Calculated properties

According to HSE06, the (Si_C–C_i) defect complex in carbon (space group Fd-3m) (charge +1, spin 1/2, about Cs symmetry, nucleus: C with 4 C at 1.48 to 1.58 Å, 2.18 Å from the atom with the most spin, mean of 2 alike) has a smallest-magnitude principal component of the carbon-13 HFC tensor of 24.4 MHz, an A(¹³C) principal value (second largest in magnitude) of 24.9 MHz, a ¹³C hyperfine tensor eigenvalue with the largest absolute value of 32.3 MHz and a core polarisation term of the ¹³C isotropic HFCC of -1.35 MHz. At the HSE06 level, the (Al_Si–Al_Si) defect complex in 4H-silicon carbide (4H polytype, charge 0, spin 1, on the quasi-cubic site of Si and the quasi-cubic site of Si, about Cs symmetry, nucleus: C with 3 Si at 1.86 Å and 1 Al at 1.97 Å, 3.26 Å from the atom with the most spin, mean of 2 alike) (remark: the ground state is unsure; probably depends on the cell's size) shows a smallest-magnitude principal component of the carbon-13 HFC tensor of 0.57 MHz, an A(¹³C) principal value (second largest in magnitude) of -2.04 MHz, a ¹³C hyperfine tensor eigenvalue with the largest absolute value of 8.88 MHz and a core polarisation term of the ¹³C isotropic HFCC of -5.05 MHz. According to HSE06, the (C_O–Si_Al) defect complex in alpha-alumina (charge 0, spin 1/2, about C1 symmetry, nucleus: C with 1 Si at 1.80 Å and 3 Al at 1.92 to 2.04 Å, part of the defect and with the most spin) has a smallest-magnitude principal component of the carbon-13 HFC tensor of -27.4 MHz, an A(¹³C) principal value (second largest in magnitude) of -27.6 MHz, a ¹³C hyperfine tensor eigenvalue with the largest absolute value of 170 MHz and a core polarisation term of the ¹³C isotropic HFCC of -73.4 MHz. According to HSE06, the (C_O–C_O) defect complex in HZO (space group Pc) (polar orthorhombic phase, Hf and Zr in alternate (001) planes, charge +1, spin 1/2, on the O site with 2 Hf and 2 Zr at a mean 2.19 Å and the O site with 2 Hf and 2 Zr at a mean 2.19 Å, about C1 symmetry, nucleus: C with 1 C at 1.30 Å, 2 Zr at 2.24 to 2.28 Å and 2 Hf at 2.43 to 2.62 Å, part of the defect and with the most spin) (remark: this charge is never the stable one) has a smallest-magnitude principal component of the carbon-13 HFC tensor of -22.7 MHz, an A(¹³C) principal value (second largest in magnitude) of -23.2 MHz, a ¹³C hyperfine tensor eigenvalue with the largest absolute value of 54.1 MHz and a core polarisation term of the ¹³C isotropic HFCC of -27.9 MHz. At the HSE06 level, the (C_N–Ga_Al) defect complex in wurtzite aluminum nitride (charge 0, spin 1/2, about C1 symmetry, nucleus: C with 1 Ga at 1.93 Å and 3 Al at 1.94 to 2.04 Å, part of the defect and with the most spin) shows a smallest-magnitude principal component of the carbon-13 HFC tensor of -32.3 MHz, an A(¹³C) principal value (second largest in magnitude) of -32.6 MHz, a ¹³C hyperfine tensor eigenvalue with the largest absolute value of 135 MHz and a core polarisation term of the ¹³C isotropic HFCC of -62.5 MHz.